Calculated properties

With BEEF-vdW, on RPBE's structures, we obtain for SSi3Th4 (100) (space group #139) an adsorption energy of N by BEEF-vdW of -1.37 eV.

With BEEF-vdW, on RPBE's structures, we obtain for Al2CoFe4 (10-17) (space group #166) (slab: large) an adsorption energy of N by BEEF-vdW of -0.95 eV.

With BEEF-vdW, on RPBE's structures, we obtain for CoMn3Si4 (11-20) (space group #146) (slab: large) an adsorption energy of N by BEEF-vdW of -0.34 eV, an adsorption energy of O by BEEF-vdW of -0.98 eV and an adsorption energy of N less that of O by BEEF-vdW of 0.64 eV.

Calculations on As2Ni4Zr (211) (space group #136) with BEEF-vdW, on RPBE's structures yield an adsorption energy of N by BEEF-vdW of -0.27 eV.